DFT results

We ran LDA (VWN) on AlFe2Cr [F-43m] (remark: doubtful) and found that its electronic density of states near the Fermi level (within about 0.2 eV) is 0.892 states/eV per atom, its average band velocity magnitude at E_F is 2.081 10⁵ m/s, its spin polarisation in the vicinity of the Fermi level is -34.57 % and its maximum site-projected spin moment is 2.298 μB.
We ran r²SCAN on W (-0.5% uniaxial strain along [110]) and found that its electronic density of states near the Fermi level (within about 0.2 eV) is 0.391 states/eV per atom, its average band velocity magnitude at E_F is 8.445 10⁵ m/s, its E(ε) − E(0) is 0.606 meV atom⁻¹ and its uniaxial tensile stress (negative in compression) is -2.320 GPa.
When GdH3 [P63/mmc] (-2% biaxial strain in the (0001) plane) is calculated with HSE, the electronic density of states near the Fermi level (within about 0.2 eV) is 0.017 states/eV per atom and the maximum site-projected spin moment is 6.862 μB.
When Pd4CoNi4 [I4/mmm] is calculated with GGA-PBEsol, the electronic density of states near the Fermi level (within about 0.2 eV) is 1.278 states/eV per atom, the spin polarisation in the vicinity of the Fermi level is -75.07 % and the maximum site-projected spin moment is 2.014 μB.
When a 2D sheet of MoTe2 (+1.6% biaxial strain in its plane) is calculated with mBEEF, the electronic density of states near the Fermi level (within about 0.2 eV) is 0.139 states/eV per atom.
When VHf2Si2Ge [Cmmm] is calculated with HLE17, the electronic density of states near the Fermi level (within about 0.2 eV) is 0.684 states/eV per atom.
We ran LDA on PdCo4Pt [P3m1] and found that its electronic density of states near the Fermi level (within about 0.2 eV) is 0.861 states/eV per atom, its spin polarisation in the vicinity of the Fermi level is -54.24 % and its maximum site-projected spin moment is 1.743 μB.
We ran GGA-PBEsol on Fe4Mn [C2/m] (+1.2% biaxial strain in the (001) plane) and found that its electronic density of states near the Fermi level (within about 0.2 eV) is 0.932 states/eV per atom, its spin polarisation in the vicinity of the Fermi level is 42.26 %, its maximum site-projected spin moment is 2.223 μB, its E(ε) − E(0) is 4.027 meV atom⁻¹ and its mean in-plane stress σ_∥ (positive = tensile) is 5.236 GPa.
When MoCrY2CSi2 [Cm] is calculated with LDA, the electronic density of states near the Fermi level (within about 0.2 eV) is 0.369 states/eV per atom.
We ran GGA-PBEsol on CuCd7 [Cmmm] and found that its electronic density of states near the Fermi level (within about 0.2 eV) is 0.286 states/eV per atom.
We ran MVS on Re5Mo3 [P4/mmm] and found that its electronic density of states near the Fermi level (within about 0.2 eV) is 0.819 states/eV per atom.
When Mn4WHf [F-43m] is calculated with GGA-PBEsol, the electronic density of states near the Fermi level (within about 0.2 eV) is 1.604 states/eV per atom.